formula; case; functional; remark; result
fully NH-covered TiN(111), with NH on the N sites that continue the bulk lattice; "O atom (bonded to Ru; accepting an H bond from N; one of 2 alike) of intact adsorbed RuO4, adsorbed at a surface density of 1.08 × 10¹⁴ per cm²"; PBEsol ΔSCF on r²SCAN+rVV10 geometries; "its lab check passed, but had no case like this; an idealized termination; a bond of the surface opens"; core-level O 1s binding energy (from the Fermi level, calibrated to one measured line) 529.71 eV
rutile-phase TiO2 containing 1 La and 1 V in place of Ti atoms per 16 formula units; lowest-energy arrangement identified, zero stress, space group P1, ideal rutile cell setting with a ≤ b; DFT-PBEsol; "not checked against measurements; the rutile cell is partly reconstructed; the rutile cell can't hold a distortion that may lower it; the cell is polar, so this may be a frozen ferroelectric's response; undoped rutile TiO2 comes out much too soft; includes local shifts around the defects"; ionic polarization from formal charges 6.0 μC/cm²